First-principles data

[PET-OMat-S (machine-learned potential)] Ga3NPAs [P3m1]: lowest zone-center optical phonon frequency (negative if imaginary) = 56.86 1/cm
[GFN1-xTB (tight binding)] orthorhombic InGaN2 [Pmc2_1], +1.5% uniaxial strain along [010]: lowest zone-center optical phonon frequency (negative if imaginary) = 68.61 1/cm
[LDA] RhAgCd2 [Fm-3m]: lowest zone-center optical phonon frequency (negative if imaginary) = 130.8 1/cm
[GGA-PBEsol] TlGaSe2, isolated sheet: lowest zone-center optical phonon frequency (negative if imaginary) = 38.82 1/cm